Simulation summary

Calculations on InGaAsP (R3m) with vdW-DF-cx (remark: doubtful: it includes the strain energy of another functional's geometry) yield an energy of mixing ΔE_mix (reference states: InGaP2 and InGaAs2, both in space group R-3m) of 19.21 meV per atom.